Crystal, Space group, Case, Method, Theoretical band-gap energy [eV]
Sc3InO4Cl2Br2, Fmm2, -, DFT (LDA), 2.49
orthorhombic ZnBa₂O₃, No. 71, -, mBJ, 2.36
tetragonal NiRhHf₂, No. 123, -, HISS, 0.00
Y2O2BrI, P4mm, +4.5% shear strain between [110] and [001], r2SCAN+D3(BJ), 3.99
orthorhombic Al₃Ga₂P₄As, No. 44, "+2.4% biaxial strain parallel to (010), zero out-of-plane strain", HISS, 2.44
tetragonal SnMgAu₂Sr, No. 119, -, DFT (LDA), 0.00
monoclinic Zn₄Mg₂TeSSe₄, No. 12, fixed Mg₂Cd₄TeSSe₄ cell, DFT-HSE06, 0.28
cubic NbBaO₃, -, -, HSEsol, 0.00
hexagonal Al₃Cu₂La, No. 191, -, DFT-HSE06, 0.00
orthorhombic PtMo, No. 38, -, OFR2, 0.00
monoclinic AgNa₃Br₃I, No. 8, -, DFT-HSE06, 4.08
cubic PtNiNb₆, No. 200, -, LAK, 0.00